Crystal  Symmetry  Case  Functional  Remark  Formation energy [eV]
La3CrAlS7  No. 173  neutral S_i, relative to the pure elements, supercell of 24 atoms  DFT (r2SCAN)  doubtful: the cells may differ in a second way, such as a distortion that only some of them made, so their differences needn't come from the stated change  1.39
Cd3Zn3S4Se2  No. 115  neutral Vac_Se, relative to the pure elements, supercell of 24 atoms  r2SCAN+D3(BJ)-ATM  -  3.06